| crystal | symmetry | system | functional | remark | result |
|---|---|---|---|---|---|
| zincblende indium phosphide | F4̄3m | complex of Mg replacing In and Be replacing In, charge 0, atom: Mg with 3 P at 2.45 to 2.48 Å, part of the defect | PBEsol ΔSCF on r2SCAN geometries | such values missed their lab check, which had only other elements; one k-point can split like atoms by about 0.3 eV; the frozen core may make Mg's shifts 10 to 20% too large | Mg 2p core-level shift with respect to Mg_In in the -1 charge state 0.92 eV |
| iridium oxide | P4₂/mnm | vacancy-mediated Mg diffusion, on Ir's site, paired with a vacancy of Ir | optB86b-vdW on r2SCAN geometries | not checked against measurements; a structure wasn't relaxed in its final electronic state; activation energies built on it missed their lab check | migration energy along [11̄0] 4.83 eV; upper-bound activation energy for migration in three dimensions 4.96 eV; highest saddle-point energy for solute jumps, relative to the most stable solute–vacancy pair 3.05 eV |
| substitutional Zn on an Al site near the amorphous Al₂O₃/amorphous In₃GaZn₂O₈ interface | - | 1.3 Å into the amorphous Al2O3 from interface 1, at a site bonded to 4 O | DFT-HSE06 | one site in one model; a metastable level; the glass itself may hold the carrier; this method missed its lab check | Fermi level above the amorphous In₃GaZn₂O₈ VBM at which charge states 0 and -1 have equal formation energy 0.91 eV; (0/-1) charge transition level below the CBM of amorphous In₃GaZn₂O₈ 1.36 eV; Fermi level above the amorphous Al₂O₃ VBM at which charge states 0 and -1 have equal formation energy 0.79 eV; (0/-1) charge transition level below the CBM of amorphous Al₂O₃ 4.64 eV |
| beta-gallium oxide | - | complex of F replacing O and Ca replacing Ga, charge +1, spin 1/2, on the O site with 3 Ga at a mean 1.91 Å and the Ga site with 6 O at a mean 2.00 Å, about C1 symmetry, nucleus: O with 3 Ga at 1.84 to 1.97 Å, 2.79 Å from the atom with the most spin | DFT-HSE06 | - | p contribution to the site's PAW-sphere spin magnetisation 0.058 electrons |
| boron nitride | F4̄3m | complex of the B vacancy and Ti replacing B, in the lowest form on its migration path | DFT-PBEsol | not checked against measurements | Ω_rel for q = -2 with EF at the valence-band maximum 11.1 Å^3; relaxation volume for q = -2, EF at the CBM 10.2 Å^3 |
| platinum dialuminide | Fm3̄m | vacancy-mediated vanadium diffusion, on Al's site, paired with a vacancy of Al | PBEsol on r2SCAN geometries | not checked against measurements; activation energies built on it missed their lab check | migration barrier in all three dimensions 1.01 eV; highest saddle-point energy for solute jumps, relative to the most stable solute–vacancy pair 1.01 eV |
| amorphous Ga-Zn oxide (Ga:Zn = 1:1) | - | O atom (bonded to 2 Ga and 2 Zn; to 2 Ga and 1 Zn without the defect; 1.59 Å from the defect) at an O vacancy (charge +2; the missing O was bonded to 3 Ga; nearest metals Ga at 1.8 Å, Ga at 1.8 Å, Ga at 2.3 Å, Zn at 3.3 Å and Zn at 3.4 Å) | DFT-r2SCAN | not checked against measurements; a learned potential made the glass; includes a lasting rearrangement of the glass; without the cell's charged background, about 0.2 eV higher per unit of positive charge; with the core hole its sign may differ | initial-state O 1s core-level shift (CLS) from the mean O binding energy in the defect-free film 0.84 eV; initial-state chemical shift of the O 1s XPS binding energy from the same atom's defect-free value 0.66 eV |
| Pca2_1 HfO₂ (100) slab in vacuum (6 cation layers) | - | polar axis c, 1×2 cell, bare, doped with 2 Sm for Hf and 1 O vacancy per 51 Å² cell, dopants in the outermost cation layer | r2SCAN+rVV10 | not checked against measurements; the doped film is only metastable; the k-mesh can miss a band edge; 4f levels left out | IE (dopant-side face) 6.23 eV; ionization energy at the surface far from the dopants 7.67 eV; electron affinity χ on the dopant side 2.15 eV; electron affinity of the far surface 3.59 eV; calculated bandgap energy (counting any surface states) 4.08 eV |
| wurtzite aluminum nitride | - | complex of Hf replacing Al and C replacing N, charge +1, spin 1/2, about C3v symmetry, nucleus: N with 4 Al at 1.89 to 1.90 Å, 2.94 Å from the atom with the most spin, mean of 3 alike | DD-PBE0 on HSE06 geometries | - | ¹⁴N isotropic hyperfine coupling constant 5.03 MHz; dipolar hyperfine coupling T of ¹⁴N (A∥ = A_iso + 2T) 3.03 MHz; e²Qq/h (¹⁴N) 0.20 MHz; atomic spin population (Voronoi partitioning) 0.054 electrons |
| a-In–Ga–Zn–O with cation ratio In:Ga:Zn = 1:3:6 | - | O atom (neighbours Zn at 2.00 Å (which has 4 O), Zn at 2.04 Å (5 O), In at 2.28 Å (5 O), Zn at 2.37 Å (4 O), In at 2.53 Å (5 O); 2.25 Å from the defect) at an O vacancy with one H 2.8 Å away (charge 0; as H on metal; the missing O was bonded to 2 In, 1 Ga and 1 Zn; the metals nearest to the vacant site are In at 1.2 Å, Zn at 1.9 Å, Ga at 2.5 Å, In at 3.2 Å and Zn at 3.4 Å) | DFT-r2SCAN | not checked against measurements; a learned potential made the glass; it may ionize in a larger cell; this form is never the stable one in HSE06 | Fermi contact coupling A_iso of ¹⁷O -123 MHz; principal ¹⁷O hyperfine coupling constant of smallest magnitude -110 MHz; ¹⁷O hyperfine principal value (intermediate in magnitude) -110 MHz; ¹⁷O hyperfine coupling Azz (largest-magnitude principal value) -149 MHz |
| (100) surface of Si₀.₅Ge₀.₅ in the 2×1 reconstruction with one H at each end of every dimer | - | etch step (*Ge)SiH3 + *Ge-H → *Ge + *Ge + SiH4(g) (SiH4 leaving, with a neighbour's H; once the site has reacted with 2 H2), at the Si that starts bonded to H at 1.48, H at 1.48, H at 1.49 and Ge at 2.39 Å, whose 2.39 Å bond breaks, 1.22 nm² cell | HSE06-D3(BJ)//r2SCAN+rVV10 with a ωB97M-V cluster correction | r2SCAN+rVV10 missed its lab check on desorption; may include the relief of strain in an etched pit; one random arrangement of the alloy | rxn energy (to sep. products) 1.43 eV; energy required to desorb the volatile reaction product 0.34 eV |
| (2×1) dimer reconstruction of silicon (100) bearing one chemisorbed hydrogen atom on each dimer atom | - | reaction Si-H* + Mg(EtCp)2 → Si-Mg(EtCp)* + EtCpH (ligand exchange on a hydrogen-ended surface), 1.18 nm² cell | r2SCAN+rVV10 | - | TS bond length of the new H-C bond 1.45 Å; TS bond length of the new Mg-Si bond 3.00 Å; saddle-point distance R(Si···H) of the bond broken in the reaction 1.78 Å; Mg-C distance at the transition state (a bond that the reaction breaks, shortest of 5) 2.33 Å; Mg-C distance at the transition state (a bond that the reaction breaks, longest of 5) 3.12 Å; lower limit of the transition-state imaginary vibrational frequency 837 cm-1 |